With DD-PBE0 on HSE06 geometries, we obtain for Si-site P complexed with a Si vacancy (P_Si–V_Si) in zircon-type ZrSiO₄ (charge 0, spin 1/2, about Cs symmetry, nucleus: Si with 4 O at 1.62 to 1.64 Å, 4.32 Å from the atom with the most spin, mean of 2 alike) (remark: the isotropic part lacks core polarization) a ²⁹Si a_iso of 0.58 MHz and a ²⁹Si dipolar hyperfine coupling T (A∥ = a_iso + 2T) of -0.13 MHz. With HSE06, we obtain for Mn on Si's site in zinc-blende SiGe (F-43m) (an ordered alloy, charge -2, spin 5/2, about Td symmetry, nucleus: Si with 4 Ge at 2.37 to 2.41 Å, 3.94 Å from the atom with the most spin, mean of 12 alike) (remark: the isotropic part lacks core polarization) a ²⁹Si a_iso of -4.56 MHz and a ²⁹Si dipolar hyperfine coupling T (A∥ = a_iso + 2T) of -0.37 MHz. Calculations on Bi on Si's site next to C on Si's site in diamond cubic Si (Fd-3m) (charge 0, spin 1/2, about C3v symmetry, nucleus: Si with 3 Si at 2.33 to 2.34 Å and 1 Bi at 2.65 Å, 4.42 Å from the atom with the most spin, mean of 3 alike) with HSE06 (remark: the isotropic part lacks core polarization) yield a ²⁹Si a_iso of -23.1 MHz and a ²⁹Si dipolar hyperfine coupling T (A∥ = a_iso + 2T) of -8.47 MHz. Calculations on Si-site Fe (Fe_Si) in 3C-SiC (F-43m) (3C polytype, charge 0, spin 2, about C3v symmetry, nucleus: Si with 4 C at 1.86 to 1.89 Å, 3.09 Å from the atom with the most spin, mean of 6 alike) with PBEsol on HSE06 geometries (remark: may be spin-contaminated; the isotropic part lacks core polarization) yield a ²⁹Si a_iso of -6.51 MHz and a ²⁹Si dipolar hyperfine coupling T (A∥ = a_iso + 2T) of -0.82 MHz. Calculations on Si-site Sn complexed with a Li interstitial (Sn_Si–Liᵢ) in alpha-quartz SiO₂ (P3₂21) (charge 0, spin 1/2, about C1 symmetry, nucleus: Si with 4 O at 1.59 to 1.62 Å, 3.22 Å from the atom with the most spin) with HSE06 (remark: the isotropic part lacks core polarization) yield a ²⁹Si a_iso of -5.71 MHz and a ²⁹Si dipolar hyperfine coupling T (A∥ = a_iso + 2T) of -1.35 MHz. With DD-PBE0 on HSE06 geometries, we obtain for O-site F complexed with an O antisite on the N site (F_O–O_N) in sinoite (Si₂N₂O) (charge +1, spin 1/2, about C1 symmetry, nucleus: Si with 2 N at 1.71 Å and 1 O at 1.86 Å, with the most spin) (remark: this charge is never the stable one; the isotropic part lacks core polarization) a ²⁹Si a_iso of -1396 MHz and a ²⁹Si dipolar hyperfine coupling T (A∥ = a_iso + 2T) of -59.1 MHz. With r²SCAN on HSE06 geometries, we obtain for Si-site Pd (Pd_Si) in β-Si₃N₄ (charge 0, spin 1, about C1 symmetry, nucleus: Si with 4 N at 1.71 to 1.75 Å, 2.89 Å from the atom with the most spin) (remark: the ground state is unsure; the isotropic part lacks core polarization) a ²⁹Si a_iso of 6.39 MHz and a ²⁹Si dipolar hyperfine coupling T (A∥ = a_iso + 2T) of -0.48 MHz.